First-principles data

## gas-phase dissociation RuCpEt(CO)⁻ (rearranged) → RuEt(CO)⁻ + Cp
ωB97M-V//ωB97X-D3(BJ) results
remark: not checked against measurements; a ground state's spin is unsure
0 K dissociation energy: 4.11 eV

## removal of one neutral chlorine atom from gaseous MoHCl₄⁻ to leave MoHCl₃⁻
ωB97M-V//ωB97X-D3(BJ) results
remark: not checked against measurements
0 K dissociation energy: 3.30 eV

## gas-phase dissociation Ga(O2CH)3⁺ (rearranged) → Ga(O2CH)2 + O2CH⁺ (rearranged)
ωB97M-V//ωB97X-D3(BJ) results
remark: not checked against measurements
0 K dissociation energy: 1.81 eV

## removal of one neutral oxygen atom from gaseous InOI⁻ to leave InI⁻
ωB97M-V//ωB97X-D3(BJ) results
remark: not checked against measurements
0 K dissociation energy: 3.70 eV

## HfCl₄(AsH₃)⁻(g) → HfCl₃(AsH₃)(g) + Cl⁻(g)
ωB97M-V//ωB97X-D3(BJ) results
remark: not checked against measurements
0 K dissociation energy: 2.62 eV

## gas-phase dissociation MoHF5⁺ (rearranged) → MoHF4⁺ (rearranged) + F
ωB97M-V//ωB97X-D3(BJ) results
remark: not checked against measurements; spin-contaminated; lacks the spin-orbit correction
0 K dissociation energy: 4.64 eV

## gas-phase dissociation SiPh⁻ → Si⁻ + Ph
ωB97M-V//ωB97X-D3(BJ) results
remark: not checked against measurements
0 K dissociation energy: 3.42 eV

## gas-phase dissociation SiH(NEt2)⁺ → SiH + NEt2⁺ (rearranged)
ωB97M-V//ωB97X-D3(BJ) results
remark: not checked against measurements
0 K dissociation energy: 1.29 eV

## formation of the Cl⁺ fragment ion from gaseous SiCl₃⁺ by neutral loss of SiCl₂
ωB97M-V//ωB97X-D3(BJ) results
remark: not checked against measurements
0 K dissociation energy: 7.94 eV

## MnS₂⁺(g) dissociating from its rearranged geometry to MnS⁺(g) and S(g)
ωB97M-V//ωB97X-D3(BJ) results
remark: not checked against measurements; unsure, as CCSD(T) disagrees; spin-contaminated
0 K dissociation energy: 2.97 eV

## the gas-phase dissociation ClNO⁻ (in loosely held pieces) → NCl⁻ + O
ωB97M-V//ωB97X-D3(BJ) results
remark: not checked against measurements
0 K dissociation energy: 6.82 eV

## the gas-phase dissociation Rh(acac)(C2H4)2⁺ → Rh(acac)(C2H4) + C2H4⁺, acac: acetylacetonato
ωB97M-V//ωB97X-D3(BJ) results
remark: not checked against measurements
0 K dissociation energy: 4.80 eV

## gas-phase dissociation ZrCl2(NEtMe)⁺ (rearranged) → ZrCl(NEtMe) + Cl⁺
ωB97M-V//ωB97X-D3(BJ) results
remark: not checked against measurements; a ground state's spin is unsure
0 K dissociation energy: 11.85 eV

## gas-phase dissociation InMe2(NEtMe)⁺ → InMe(NEtMe) + CH3⁺
ωB97M-V//ωB97X-D3(BJ) results
remark: not checked against measurements
0 K dissociation energy: 5.62 eV

## gas-phase dissociation Co(CO)(NO)(CNMe)⁺ → Co(CO)(NO) + CNMe⁺, CNMe: methyl isocyanide
ωB97M-V//ωB97X-D3(BJ) results
remark: not checked against measurements; spin-contaminated
0 K dissociation energy: 6.51 eV

## gas-phase dissociation of the weakly bound complex NHF⁻ into NF and H⁻
ωB97M-V//ωB97X-D3(BJ) results
remark: not checked against measurements
0 K dissociation energy: 3.61 eV